Computed values

ScGaAl2N4 (P3m1, trigonal) was studied in HSE06 hybrid DFT, where its computed direct gap Eg,dir equals 4.348 eV.
Sb4O4TeS (Cmmm) was studied in HSE06 hybrid DFT, where its heat of formation equals -0.69 eV per atom.
NaLaBi2O6 (R3, rhombohedral) was studied in r2SCAN meta-GGA, where its static dielectric constant equals 26.6.
Within SOGGA, YTa3Al8 (R3m) is found to have a heat of formation of -0.23 eV per atom.
Within r2SCAN meta-GGA, Ru2Rh (I4/mmm) is found to have an electronic DOS in a window of about ±0.2 eV centered on the Fermi energy of 0.942 states/eV per atom, a mean Fermi speed of 5.517 10⁵ m/s, a ħω_p (directional average) of 8.684 eV, a Drude plasma frequency for light polarized in the basal plane of 9.221 eV, an ωp ∥ c of 7.495 eV and a ρ × λ (directional average) of 4.783 10⁻¹⁶ Ω m².
CsRbAl2S4 (C2, monoclinic) (uniaxially strained by -3% along [010], zero transverse strain) was studied in MS0, where its computed bandgap energy equals 4.31 eV.
Within HSEsol, Ir2TiAl4 (R-3m) is found to have a computed bandgap energy of 0.00 eV.
Within r2SCAN meta-GGA, pyrite-type cadmium peroxide ((110) plane strained biaxially by -3.6%, remaining dimensions unchanged) (remark: without LO-TO splitting) is found to have a highest-frequency Γ mode without LO–TO splitting of 919 cm-1.
Within PBEsol+DMFT, Tl3VS4 (I-43m) is found to have a long-time d-shell moment in the paramagnet (maximum over sites) of 0.053 μB and a largest equal-time local magnetic moment of any d shell of 1.727 μB.
Within MS1, Ca2HfOS3 (Immm, orthorhombic) is found to have a computed direct gap Eg,dir of 1.921 eV.
Within MACE-MPA-0 (machine-learned potential), KTlS5 (Cm) is found to have a heat of formation of -0.37 eV per atom.
Within HSE06 hybrid DFT, InAu2Bi (Pmmn) is found to have an electronic DOS in a window of about ±0.2 eV centered on the Fermi energy of 0.302 states/eV per atom.
InGa3Te2Se2 (R3m, rhombohedral) (under biaxial strain of +0.5% in the (0001) plane) was studied in DD-r²SCANH+SOC, where its computed bandgap energy equals 0.94 eV.
Within PBE0, ordered Si0.5Ge0.25Sn0.25 (Fmm2, orthorhombic) (+1% [001] uniaxial strain) (remark: doubtful: the k-mesh, or the interpolation on it, may be too coarse) is found to have a strain energy of 0.785 meV per atom and a uniaxial stress σ (positive in tension) of 1.176 GPa.
KCa2InI6 (R3, rhombohedral) was studied in r2SCAN meta-GGA, where its heat of formation equals -1.68 eV per atom.
Within mBJ, KGaO2 (P-3m1) is found to have an average electron effective mass of 0.42 m_0.